Calculated properties

r2SCAN-D4/SMD//B3LYP-D4 gives silicon oxidation by aqueous H2O2 in the cluster approximation (Si-Si bond of SiH2(OH)-SiH(SiH3)2) (3 further explicit waters, etchant at 1 mol/L, multistep oxidation) (remark: this method missed its lab check) a free energy of activation ΔG_act (25 °C, max. rise from reactants or any prior minimum) of 56.7 kJ/mol and a log10 of the Eyring rate constant per bond (s⁻¹) at 25 °C and 1 M etchant of 2.9.
r2SCAN-D4/SMD//B3LYP-D4 gives the Si–Cl cleavage step in the wet etching of SiO2 containing residual Cl by aqueous HF2⁻ (cluster model Si(OSiH3)3-Cl) (3 further explicit waters, etchant at 1 mol/L, associative path) (remark: this method missed its lab check) a free energy of activation ΔG_act (25 °C, max. rise from reactants or any prior minimum) of 37.4 kJ/mol and a log10 of the Eyring rate constant per bond (s⁻¹) at 25 °C and 1 M etchant of 6.2.
r2SCAN-D4/SMD//B3LYP-D4 gives the Si–O bond-breaking step in the wet etching of SiO2 (modeled by the Si(OH)3-OSi(OH)3 cluster) by aqueous HF with acetic acid (3 further explicit waters, etchant at 1 mol/L, its parts already together, associative path) (remark: this method missed its lab check) a free energy of activation ΔG_act (25 °C, max. rise from reactants or any prior minimum) of 39.0 kJ/mol and a log10 k (Eyring, per bond, k in s⁻¹, 25 °C, 1 M preassociated etchant) of 6.0.
PBE0-D3(BJ)/SMD//B3LYP-D4 predicts that the aqueous cleavage of the Si-H bond of Si(OSiH3)3-H (a cluster model of silicon's native oxide) by F⁻ with NH4⁺ (3 further explicit waters, etchant at 1 mol/L, its parts already together, associative path) (remark: this method missed its lab check; B3LYP-D4 and ωB97M-V disagree, so the saddle may be misplaced) has a free energy of activation ΔG_act (25 °C, max. rise from reactants or any prior minimum) of 72.3 kJ/mol and a log10 k (Eyring, per bond, k in s⁻¹, 25 °C, 1 M preassociated etchant) of 0.1.